Calculated properties

IrO₂ in P4₂/mnm, #136, Cl in an interstitial position (Clᵢ), other low-energy position, Cl in place of a host O pushed off-site, Cl neighbors Ir ×3 and O ×5, Cl offset 0.38 Å from the nearest regular O lattice site
functional: r2SCAN+rVV10 on rescaled r2SCAN geometries
remark: not checked against measurements
energy above the r2SCAN ground-state configuration (Cl coordinated by 3 Ir and 2 O, host O displaced from its lattice position, ZPE not included): 0.08 eV

PtAl₂ in Fm-3m, #225, N in an interstitial position (Nᵢ), secondary low-energy site, 4-fold Al coordination of N, distorted Pt sublattice, 0.94 Å off the nearest ideal Pt site
functional: r2SCAN+rVV10 on rescaled r2SCAN geometries
remark: not checked against measurements; the lowest interstitial has a host atom off its site, which may take a high barrier to reach
energy above the r2SCAN most stable configuration, 4-fold Al-coordinated N with host Pt shifted from its lattice positions, ZPE not included: 0.11 eV

Mo2C in Pbcn, interstitial S, another low site, S takes a site of C and pushes that atom out, S next to 6 Mo, host C displaced off the lattice sites, 0.06 Å from the nearest ideal C site
functional: PBEsol on rescaled r2SCAN geometries
remark: not checked against measurements; the lowest interstitial has a host atom off its site, which may take a high barrier to reach
energy above the r2SCAN most stable configuration, 6-fold Mo-coordinated S with host C shifted from its lattice positions, ZPE not included: 0.05 eV

Ni₂Al₃ in P-3m1, #164, I in an interstitial position (Iᵢ), other low-energy position, I in place of a host Al pushed off-site, I neighbors Ni ×5 and Al ×6, I offset 0.28 Å from the nearest regular Al lattice site
functional: PBEsol on rescaled r2SCAN geometries
remark: not checked against measurements; the lowest interstitial has a host atom off its site, which may take a high barrier to reach
energy above the r2SCAN ground-state configuration (I coordinated by 6 Ni and 6 Al, host Al displaced from its lattice position, ZPE not included): 0.11 eV

WC in P-6m2, interstitial Ar, another low site, Ar takes a site of C and pushes that atom out, Ar next to 6 W and 3 C, host C displaced off the lattice sites, 0.43 Å from the nearest ideal C site
functional: RPBE on rescaled r2SCAN geometries
remark: not checked against measurements; the small cell strains the interstitial, raising its energy
energy above the r2SCAN ground-state configuration (Ar coordinated by 6 W and 9 C, host C displaced from its lattice position, ZPE not included): -0.09 eV